{"formula": "Cu3Ga3Te4Se2", "sg": "Cc", "xc": "HSE06", "calculated least direct gap [eV]": 1.12, "calculated band gap with spin-orbit coupling [eV]": 0.92, "calculated least direct gap with spin-orbit coupling [eV]": 0.92}
{"formula": "Li4Sr3Ge2N6", "sg": "C2/m", "xc": "r2SCAN", "mean electron mass [electron masses]": 0.38}
{"formula": "FeRh3Ga2", "sg": "P4/mmm", "xc": "r2SCAN", "interband ε2 (0.5 eV)": 21, "interband ε2 (0.75 eV)": 19, "interband ε2 (1 eV)": 23, "interband ε2 (1.25 eV)": 22, "interband ε2 (1.5 eV)": 19, "interband ε2 (2 eV)": 19}
{"formula": "K2CuNbS4", "sg": "Fddd", "xc": "r2SCAN+rVV10", "shear modulus [GPa]": 11.8, "Young's modulus [GPa]": 30.7, "Poisson ratio": 0.29, "density [g/cm³]": 2.94, "hydrostatic bulk modulus [GPa]": 22.5, "universal anisotropy index": 2.1}
{"formula": "klebelsbergite (Sb4O4(SO4)(OH)2)", "xc": "r2SCAN", "mean electron mass [electron masses]": 1.20}
{"formula": "Ca2PtTe4O10Cl2", "sg": "P-1", "xc": "r2SCAN", "electrons per atom (filled shells, Pt 5d)": 8.4, "band centre from the valence band top (filled shells, Pt 5d) [eV]": -1.64, "electrons per atom (filled shells, Te 5s)": 1.4, "band centre from the valence band top (filled shells, Te 5s) [eV]": -9.27, "electrons per atom (filled shells, Te 5p)": 1.9, "band centre from the valence band top (filled shells, Te 5p) [eV]": -5.19}
{"formula": "Mg2Au3Zn4", "sg": "C2/m", "xc": "r2SCAN", "energy of formation [eV per atom]": -0.29}
{"formula": "FrRbHgF4", "sg": "I4mm", "xc": "r2SCAN shifted to the HSE06 gap", "onset of direct absorption at 1 per μm [eV]": 5.11, "calculated onset above band gap [eV]": 1.44, "onset of direct absorption at 10 per μm [eV]": 5.24, "direct absorption at 589 nm [per μm]": 0.00, "efficiency of an ideal solar cell 0.5 μm thick by direct absorption [%]": 0.0}
{"formula": "Te2O5", "sg": "P21", "xc": "HSE06", "calculated least direct gap [eV]": 3.36, "calculated band gap with spin-orbit coupling [eV]": 3.16, "calculated least direct gap with spin-orbit coupling [eV]": 3.36}
{"formula": "Zr6TaZn5", "sg": "Immm", "xc": "r2SCAN", "electrons per atom (filled shells, Zr 4d)": 3.4, "band centre from the Fermi level (filled shells, Zr 4d) [eV]": -1.50, "electrons per atom (filled shells, Ta 5d)": 4.3, "band centre from the Fermi level (filled shells, Ta 5d) [eV]": -1.08, "electrons per atom (filled shells, Zn 3d)": 9.9, "band centre from the Fermi level (filled shells, Zn 3d) [eV]": -7.07}
{"formula": "MgPtGe2", "sg": "Cmcm", "xc": "r2SCAN", "permittivity at 633 nm (ε1)": -0.32, "permittivity at 633 nm (ε2)": 22}
{"formula": "SrPd2SnSb", "sg": "P4/nmm", "xc": "r2SCAN", "mean Bader charge (Sr) [e]": 1.43, "mean Bader charge (Pd) [e]": -0.75, "mean Bader charge (Sn) [e]": 0.19, "mean Bader charge (Sb) [e]": -0.12}